intermetallic CaPtGa(010) slab in Pnma, film thickness 8.8 Å / PBEsol / density of states within about 0.2 eV of the Fermi level: 0.557 states/eV per atom